Calculated properties

monoclinic TaTiAl₈ (space group P2/m), (1 1 0) slab, 10.2 Å film by DFT-PBE -> average nearest-neighbor distance ⟨d_NN⟩ 2.702 Å, geometric slab thickness excluding atomic radii 9.095 Å, minimum atomic pair distance r_min 2.644 Å
monoclinic scandium sesquisulfide (space group C2/m), (0 1 0) slab, 10.9 Å film by DFT-PBEsol -> average nearest-neighbor distance ⟨d_NN⟩ 2.476 Å, geometric slab thickness excluding atomic radii 9.131 Å, minimum atomic pair distance r_min 2.423 Å
tetragonal lithium scandate (space group P4₁2₁2), (0 0 1) slab, 9.9 Å film by DFT (r2SCAN) -> average nearest-neighbor distance ⟨d_NN⟩ 1.929 Å, geometric slab thickness excluding atomic radii 8.317 Å, minimum atomic pair distance r_min 1.851 Å
tetragonal ordered ZnSe₀.₂Te₀.₈ (space group I4̄), (1 0 0) slab, 14.2 Å film by DFT-PBEsol -> average nearest-neighbor distance ⟨d_NN⟩ 2.505 Å, geometric slab thickness excluding atomic radii 13.89 Å, minimum atomic pair distance r_min 2.319 Å